Calculated properties

amorphous In-Ga oxide (In:Ga = 1:1), Ga atom (bonded to 5 O; to 4 O without the defect; 3.79 Å from the defect) at an O vacancy holding one H (charge -1; as H on metal; the missing O was bonded to 1 In and 2 Ga; nearest metals In at 1.5 Å, Ga at 1.7 Å, Ga at 2.7 Å, Ga at 3.5 Å and In at 3.7 Å) / LAK on r2SCAN geometries (remark: such values missed their lab check; a learned potential made the glass; metals trap two of the electrons, and in HSE06 such forms are almost never as stable as charge +1) / quadrupole coupling C_Q of ⁷¹Ga: -10.0 MHz
gas-phase reaction SbF3 → SbF2 + F / ωB97M(2)//PBE0-D3(BJ) / bond dissociation enthalpy at 298 K: 486.2 kJ/mol
monoclinic HfO2, In-for-Hf substitution / DFT-r2SCAN / unpaired electrons (charge +1): 0.0 / unpaired electrons (charge 0): 1 / unpaired electrons (charge -1): 0.0
SiO2 on Si0.75Ge0.25(001) strained to Si, Si dangling bond (backed by two Si and one Ge, a model of the Pb1 centre) near the interface, 1.0 Å into the Si0.75Ge0.25 from interface 1, total charge 0, reaction: Si• + HF → Si-F + H / HISS + transition-state theory with a kT/h prefactor (remark: one path at one site in one model; a route with other bond changes is lower; an end point may not be fully relaxed; more than one step, with one saddle converged; not checked against measurements) / log10 of the zero-point-corrected reverse rate per second (at 125 °C): -6.1 / log10 of the zero-point-corrected reverse rate per second (at 400 °C): 1.9
Al3O3N (amorphous), one Ar atom, at one cell's bottleneck, in a ring of 6 Al, 1 N and 5 O atoms, centred 1.33 Å from the nearest atom of the undisturbed glass, closest contact Ar to O 2.58 Å, at the transition state / r2SCAN+rVV10 (remark: a learned potential made the glass; bonds of the glass change; a lower path may be missing) / Bader charge of Ar: -0.09 e / largest displacement of an atom of the glass: 1.36 Å / strain energy of the glass: 4.23 eV
the aqueous equilibrium [WO2F2(OH)(H2O)]⁻ ⇌ [WO2F2(OH)2]²⁻ + H⁺ / r2SCAN-D4/SMD//B3LYP-D4 with no outer waters and a literature proton hydration energy (remark: the same calculation in ωB97M-V/SMD missed its lab check; the method's mean absolute error on like measurements is 4.0 log units) / pKa at 25 °C: 10.3
bare Cu(111) as against amorphous Ta2O5 with 4.7 × 10¹⁴ OH/cm², initial uptake of HfCl4 after the inhibitor bis(dimethylamino)dimethylsilane (100 Pa; a full layer wherever it stays), precursor at 10 Pa / transition-state theory on optB88-vdW//r2SCAN+rVV10 (no better than guessing on published processes) (remark: r2SCAN+rVV10 missed its lab check on sticking probabilities; first steps on ideal surfaces, not a film's selectivity; one patch of a glass that a learned potential made; the limits are for a further step that takes 1 s or no time; the slab has a lower form; this approach missed its lab check on selectivity) / lower limit of log10 of the uptake rate on Cu(111) over that on Ta2O5 (150 °C): 8.0 / lower limit of log10 of the uptake rate on Cu(111) over that on Ta2O5 (250 °C): 4.5 / upper limit of log10 of the uptake rate on Cu(111) over that on Ta2O5 (150 °C): 16.1 / upper limit of log10 of the uptake rate on Cu(111) over that on Ta2O5 (250 °C): 14.1
the gas-phase dissociative ionization e⁻ + WClBr3 → WClBr2⁺ + Br + 2 e⁻ / CCSD(T)//ωB97X-D3(BJ) (remark: not checked against measurements; a ground state's spin is unsure) / thermochemical threshold energy at 0 K: 11.23 eV
orthorhombic NiSiY (Pnma), r2SCAN structure, axes b < a < c / LAK + Boltzmann transport with a constant mean free path (remark: not checked against measurements) / transverse orbital magnetoresistance Δρ/ρ (averaged over three axes, with field times mean free path at 100 T nm): 2.2 % / transverse orbital magnetoresistance Δρ/ρ (averaged over three axes, with field times mean free path at 1000 T nm): 48 % / longitudinal orbital magnetoresistance Δρ/ρ (averaged over three axes, with field times mean free path at 100 T nm): 1.3 % / longitudinal orbital magnetoresistance Δρ/ρ (averaged over three axes, with field times mean free path at 1000 T nm): 23 %
Au_4/Si(100)-p(2×2), clean, asymmetric dimers, lowest form found, unreacted with the surface / HSE06+D3(BJ)//r2SCAN+rVV10 (remark: the same calculation in r2SCAN+rVV10 missed its lab check; may include a change of the surface itself; rests on an intact structure that is metastable against reacting with the surface; the program warned about an electronic state) / binding energy per atom against isolated adatoms (positive if bound): -0.01 eV
amorphous Si3N4 with 4.3 NH2 and 4.3 NH per nm², reaction N-H* + Ru(tmm)(CO)3 → N-Ru(CO)3(tmm·H)* (Ru(tmm)(CO)3 = tricarbonyl(trimethylenemethane)ruthenium) at a full inhibitor layer of methanesulfonic acid (bound by MeSO3H + NH2* → CH3SO3* + NH3; 3.4 per nm²), less one molecule per cell,, 1.16 nm² cell, gas at 10 Pa / transition-state theory on optB88-vdW//r2SCAN+rVV10 (remark: not checked against measurements; its edge-sharing tetrahedra may be unusually reactive; one patch of a glass that a learned potential made; the product can fall back, so it assumes a further step that takes 1 s; the slab has a lower form; with estimated vibrations) / log10 of the net rate per site in s⁻¹, ignoring competing reactions (150 °C): -20.5 / log10 of the net rate per site in s⁻¹, ignoring competing reactions (250 °C): -19.2 / log10 of the net rate per site in s⁻¹, ignoring competing reactions (350 °C): -18.2
bare NiSi(010), in the setting Pnma, whose b is the shortest axis, surface Si atom (bonded to 4 Ni and Si, and to C of the adsorbate; 0.2 Å above the adsorbate-free surface's top heavy atom; one of 3 alike) beside intact adsorbed aniline, coverage 0.89 per nm² / RPBE ΔSCF on r2SCAN+rVV10 geometries (remark: its lab check passed, but had no case like this; the thin slab distorts; the surface is metastable, as it has a lower form) / core-level Si 2p3/2 binding energy (from the Fermi level, calibrated to one measured line): 99.48 eV / core-level Si 2p3/2 binding-energy shift (relative to the substrate's own line): -0.20 eV
hexagonal BN, Cl interstitial defect / r2SCAN+rVV10 / Bader charge of the Cl atom (defect charge +1): -0.02 e / Bader charge of the Cl atom (defect charge 0): -0.39 e / Bader charge of the Cl atom (defect charge -1): -0.75 e
amorphous In-Ga-Zn oxide (In:Ga:Zn = 1:1:4), Zn atom (neighbours O at 1.90, 1.93 and 2.01 Å; nearest metal Zn at 2.75 Å; 1.76 Å from the defect) at an O vacancy (charge +1; the missing O was bonded to 1 In and 2 Zn; nearest metals Zn at 1.8 Å, In at 1.9 Å, Zn at 1.9 Å, Zn at 2.9 Å and In at 3.0 Å) / LAK on r2SCAN geometries (remark: a learned potential made the glass; this form is never the stable one in HSE06) / net s spin on the atom (in its PAW sphere): 0.019 electrons / net p spin on the atom (in its PAW sphere): 0.039 electrons / net d spin on the atom (in its PAW sphere): 0.012 electrons
gaseous ZrI3⁻, triplet, anion of: zirconium triiodide / ωB97X-D3(BJ) (remark: a ground state's spin is unsure) / shortest Zr-I distance (center to ligand): 2.753 Å / longest Zr-I distance (center to ligand): 2.776 Å / smallest I-Zr-I angle: 109 degrees / largest I-Zr-I angle: 125 degrees
indium zinc oxide (amorphous, 1 In per 3 Zn), O atom (of a hydroxyl; neighbours Zn at 2.12 Å (which has 5 O), Zn at 2.14 Å (4 O), In at 2.25 Å (5 O); H at 0.972 Å; 0.97 Å from the defect) at an O vacancy holding two H (charge +2; as one H on metal and a hydroxyl; the missing O was bonded to 1 In and 3 Zn; nearest metals Zn at 2.0 Å, Zn at 2.3 Å, Zn at 2.4 Å, In at 2.4 Å and Zn at 3.2 Å) / DFT-r2SCAN (remark: not checked against measurements; a learned potential made the glass; without the cell's charged background, about 0.2 eV higher per unit of positive charge; with the core hole its sign may differ) / initial-state O 1s binding-energy shift (relative to its element's mean in the defect-free film): 0.95 eV / initial-state O 1s binding-energy shift (relative to the same atom without the defect): 1.49 eV
wet-etch step in which aqueous HF2⁻ breaks the Mo-O bond of the MoO3 cluster model MoO2(OH)-OMoO2OH, 3 further explicit waters, etchant at 1 mol/L, a path on which the metal first binds the new group / ωB97M-V/SMD//B3LYP-D4 (remark: this method missed its lab check; rough, as its top isn't a saddle; the metal has fewer neighbors than in many solids, so may react far more easily than its film; the metal may hold too few waters; ωB97M-V's barriers on metals are below measured ones; forms with a further bridge, which can be much lower, were left out) / gas-phase electronic part of the Gibbs energy barrier at 25 °C: -32.6 kJ/mol / continuum solvation part of the Gibbs energy barrier at 25 °C: 86.4 kJ/mol / zero-point part of the Gibbs energy barrier at 25 °C: -9.8 kJ/mol / thermal enthalpy part of the Gibbs energy barrier at 25 °C: -0.4 kJ/mol / entropic (-TΔS) part of the Gibbs energy barrier at 25 °C: -1.2 kJ/mol
HfF4 adsorbed on the clean W(110) surface, coverage 0.88 per nm², intact / r2SCAN+rVV10 / deformation energy of the surface: 0.34 eV / deformation energy of the adsorbate: 2.93 eV / interaction energy of the deformed adsorbate and surface: -5.45 eV / nonlocal dispersion term of the adsorption energy: -0.48 eV / zero-point energy change on adsorption: 0.03 eV / highest harmonic wavenumber of the adsorbate: 636 cm-1
Ca-Hf co-doped wurtzite AlN with 8.33% Ca and 8.33% Hf on the cation sites, (0001) film at -1% biaxial strain, one quasi-random Al40Ca4Hf4N48 cell, single domain / r2SCAN+rVV10 (remark: not checked against measurements) / piezoelectric constant e33: 1.49 C/m² / piezoelectric constant e31: -0.69 C/m² / piezoelectric constant e15: -0.42 C/m² / piezoelectric constant e31,f of a clamped film: -1.26 C/m²
zinc blende GaN co-doped with 25% Zn and 25% Hf on the cation sites, stress-free, one quasi-random Ga24Zn12Hf12N48 cell / DFT-PBEsol (remark: not checked against measurements) / energy relative to the wurtzite phase: 25.0 meV per formula unit
ligand exchange reaction [PtCl4(OH)2]²⁻ + Cl⁻ + H⁺ → [PtCl5(OH)]²⁻ + H2O in water / ωB97M-V/SMD//B3LYP-D4 with 12 explicit outer waters plus a DLPNO-CCSD(T) correction found without them (remark: not checked against measurements, and ωB97M-V/SMD's mean absolute error on binding constants is 1.8 log units) / log10 of the equilibrium constant at 25 °C: 5.7
Rh(CH2CHCH2)3(g) + 15/2 HCHO(g) = Rh(s) + 9/2 C2H4(g) + 15/2 CO(g) + 6 H2(g) / CCSD(T) with measured sublimation enthalpies / reaction enthalpy at 298 K: -0.27 eV
a-InGaZnO (In:Ga:Zn = 2:1:2), In atom (neighbours O at 2.03, 2.19, 2.23, 2.33 and 2.42 Å; H at 1.88 Å; nearest metal Ga at 2.96 Å; 1.88 Å from the defect) at an O vacancy holding one H (charge -1; as H on metal; the missing O was bonded to 3 In and 1 Ga; nearest metals Ga at 1.6 Å, In at 2.2 Å, In at 2.4 Å, In at 2.5 Å and Ga at 3.4 Å) / LAK ΔSCF on r2SCAN geometries (remark: not checked against measurements; a learned potential made the glass; the structure isn't a minimum in HSE06; it may ionize in a larger cell; metals trap two of the electrons, and in HSE06 such forms are almost never as stable as charge +1; without the cell's charged background, about 0.2 eV higher per unit of positive charge) / core-level In 3d binding-energy shift (relative to its element's mean in the defect-free film): -0.10 eV
indium gallium oxide (amorphous, 2 In per 1 Ga), In atom (neighbours O at 2.05, 2.08, 2.15, 2.17 and 2.25 Å; nearest metal Ga at 3.01 Å; 2.56 Å from the defect) at interstitial H (charge +1; as a hydroxyl; nearest metals In at 2.5 Å, In at 2.6 Å, Ga at 2.6 Å, In at 2.6 Å and In at 2.7 Å) / DFT-r2SCAN (remark: such values missed their lab check, which had only other elements; a learned potential made the glass) / quadrupole coupling C_Q of ¹¹⁵In: 362 MHz / field-gradient asymmetry η: 0.39